Calculations on AlV5 (space group C2/m, monoclinic) with WC yield a density of states within about 0.2 eV of the Fermi energy of 1.290 states/eV per atom.